First-principles data

## loss of one O atom from adsorbed PFO to the Rh(111) surface, leaving PF* and O*
rev-vdW-DF2 results
O-P distance in the transition state (breaking bond): 2.16 Å
magnitude of the transition state's imaginary frequency (rigid slab): 320 cm-1
net Bader charge on the adsorbate in the transition state: -0.39 e
zero-point correction to the forward barrier: -0.04 eV

## cleavage of POF3* into PF3* and O* on Ir(111) with 2.9 PF3 per nm² preadsorbed, lateral cell area: 1.03 nm²
rev-vdW-DF2 results
O-P distance in the transition state (breaking bond): 2.16 Å
magnitude of the transition state's imaginary frequency (rigid slab): 195 cm-1
net Bader charge on the adsorbate in the transition state: -0.62 e
zero-point correction to the forward barrier: -0.02 eV